Simulation summary

P₂SSe₂ (C2/m), with the lattice vectors of As₂SSe₂; r2SCAN+D3(BJ); nearest-neighbor distance averaged over all atoms 2.249 Å; mean first-shell distance at the P site 2.505 Å
AgCoPd₂As₂ (P4̄m2), with the lattice vectors of RhCoPd₂As₂; r2SCAN; nearest-neighbor distance averaged over all atoms 2.444 Å; ⟨d_NN⟩ (Ag site, 12-fold coordination) 2.667 Å
CuF₃ (copper trifluoride) (P6₃22), ε_biax = -3% in the (101̄0) plane, all other strains zero; r2SCAN; nearest-neighbor distance averaged over all atoms 1.853 Å; smallest first-neighbour distance of fluorine 1.849 Å; longest F–neighbour distance in the first coordination sphere 1.867 Å
Zn2VN3 (Cmc21), on the lattice of Zn2TaN3; r2SCAN; nearest-neighbor distance averaged over all atoms 1.908 Å; ⟨d_NN⟩ (V site, 4-fold coordination) 1.849 Å